Cd<sub>2</sub>MgSSe<sub>2</sub> [P3m1], Bi-for-Se substitution (next to 3 Cd and 3 Mg), 1 out of 18 / DFT (r2SCAN) / substitution energy: 3.32 eV
Pb3CdSnS5 [R3m], (11-20) surface, 4.1 Å film / vdW-DF2 / ionization energy: 5.28 eV
GaAgCa<sub>2</sub>N(001) slab [P2<sub>1</sub>/m], 14.7 Å thick film / vdW-DF-C09 (remark: doubtful: it includes the strain energy of another functional's geometry) / surface energy: 0.92 J/m²
Ga<sub>2</sub>AgPd<sub>8</sub>(110) slab [C2/m], 3.8 Å thick film / hybrid DFT (HSE06) / density of states within about 0.2 eV of the Fermi level: 0.332 states/eV per atom